Crystal & Symmetry & System & Functional & Remark & Enthalpy of formation [eV/atom] \\
\hline
hexagonal Zr$_{4}$ZnC$_{2}$Bi & P$\bar{6}$m2, No. 187 & - & LAK & - & -0.59 \\
monoclinic Ta$_{2}$IrNi$_{8}$ & C2/m, No. 12 & - & PET-OMat-S (machine-learned potential) & - & -0.27 \\
Li2Ta2SeO3 & P3m1 & - & MACE-MPA-0 (machine-learned potential) & - & -1.81 \\
trigonal Li$_{2}$V$_{2}$Se$_{3}$S & P3m1, No. 156 & - & PET-OMAD-S (machine-learned potential) & - & -1.05 \\
Fe3PtPd2Ni2 & Amm2 & - & PET-OMat-S (machine-learned potential) & - & -0.06 \\
orthorhombic LaZrAgN & Cmcm, No. 63 & - & AM05 & doubtful: it includes the strain energy of another functional's geometry & -0.97 \\
rhombohedral NaRhCl$_{6}$ & R$\bar{3}$, No. 148 & - & AM05 & doubtful: it includes the strain energy of another functional's geometry & -0.77 \\
Ca2NiO3Br & P4/nmm & - & r²SCAN & doubtful: it includes the strain energy of another functional's geometry & -2.29 \\
Zr2FeSi3 & P63/mmc & - & DFT-LDA & doubtful: it includes the strain energy of another functional's geometry & -0.79 \\
orthorhombic ZrNbSiGe & Pmmm, No. 47 & - & GGA-PBEsol & - & -0.47 \\
rhombohedral MgCd$_{3}$STe$_{3}$ & R3m, No. 160 & - & GGA-PBEsol & - & -0.51 \\
hexagonal LiTaO$_{2}$ & P6$_{3}$/mmc, No. 194 & - & vdW-DF-C09 & - & -2.73 \\
full-Heusler TiFe$_{2}$Si & - & - & PET-OMat-S (machine-learned potential) & - & -0.69 \\
hexagonal In$_{3}$AlB$_{8}$ & P6/mmm, No. 191 & - & SG4 & - & 0.34 \\
trigonal Al$_{2}$TeSe & P$\bar{3}$m1, No. 164 & - & rev-vdW-DF2 & - & -0.55 \\
orthorhombic HfZrW$_{2}$Si$_{4}$ & Pmmm, No. 47 & - & r²SCAN & - & -0.10 \\
orthorhombic SnPtO$_{4}$ & Cmmm, No. 65 & - & mBEEF & - & -1.23 \\
trigonal Nb$_{2}$Ti$_{3}$S$_{2}$Se$_{8}$ & P3m1, No. 156 & - & rev-vdW-DF2 & - & -1.09 \\
Ba2AgGa2O6 & C2/m & - & SevenNet-l3i5 (machine-learned potential) & - & -1.86 \\
tetragonal FePtNiCu & I$\bar{4}$m2, No. 119 & - & vdW-DF2 & - & -0.12 \\
triclinic Ba$_{5}$Cr$_{2}$V$_{3}$O$_{14}$ & P1, No. 1 & - & PBE+U & - & -2.76 \\
CuAg6Sn2 & P-62m & - & GGA-PBEsol & - & 0.04 \\
tetragonal NiCu$_{4}$ & P4$_{2}$/m, No. 84 & - & GGA-PBEsol & - & 0.00 \\
orthorhombic KAlTe$_{2}$ & Immm, No. 71 & - & r2SCAN+D3(BJ) & doubtful: it includes the strain energy of another functional's geometry & -0.86 \\
trigonal Be$_{4}$CdSe$_{5}$ & P3m1, No. 156 & - & r²SCAN & - & -0.82 \\
triclinic Li$_{2}$Ba$_{7}$Pb$_{2}$P$_{12}$O$_{40}$ & P$\bar{1}$, No. 2 & - & r²SCAN & - & -2.74 \\
monoclinic Ga$_{4}$SeS$_{3}$ & C2/m, No. 12 & C2/m order with 44% unlike pairs & BLYP & doubtful: it includes the strain energy of another functional's geometry & -0.62 \\
Zr2Au4Zn3 & C2/m & - & AM05 & doubtful: it includes the strain energy of another functional's geometry & -0.37 \\
rhombohedral In$_{6}$AlSb$_{3}$As$_{4}$ & R3m, No. 160 & - & GGA-PBEsol & - & -0.04 \\
orthorhombic Nb$_{2}$Ni$_{5}$Pd$_{5}$ & Pmmm, No. 47 & - & MS-PBEl & doubtful: it includes the strain energy of another functional's geometry & -0.23 \\
tetragonal YbFe$_{2}$Ge$_{2}$ & I4/mmm, No. 139 & spins ferromagnetic & HSE & - & -0.30 \\
orthorhombic Nb$_{2}$PtAg$_{3}$ & Pmm2, No. 25 & - & OFR2 & doubtful: it includes the strain energy of another functional's geometry & 0.00 \\